DFT results

Calculations on the reaction 4 MoOCl3(g) + 4 CO(g) → Mo(s) + 3 MoCl4(g) + 4 CO2(g) with optB88-vdW//rev-vdW-DF2 (remark: this method missed its lab check, putting depositions too far uphill) yield a reaction energy without zero-point or thermal corrections of -2.42 eV, a reaction free energy ΔG(T = 200 °C, p_i = 1 bar for each gas) of -0.67 eV, a reaction free energy ΔG(T = 300 °C, p_i = 1 bar for each gas) of -0.36 eV and a reaction free energy ΔG(T = 400 °C, p_i = 1 bar for each gas) of -0.06 eV.

Calculations on the reaction Ru(dmpd)2(g) + 28 O3(g) → Ru(s) + 14 CO2(g) + 11 H2(g) + 28 O2(g) (dmpd: 2,4-dimethylpentadienyl) with rev-vdW-DF2 (remark: this method missed its lab check, putting depositions too far uphill) yield a reaction energy without zero-point or thermal corrections of -90.93 eV, a reaction free energy ΔG(T = 200 °C, p_i = 1 bar for each gas) of -107.95 eV, a reaction free energy ΔG(T = 300 °C, p_i = 1 bar for each gas) of -111.19 eV and a reaction free energy ΔG(T = 400 °C, p_i = 1 bar for each gas) of -114.39 eV.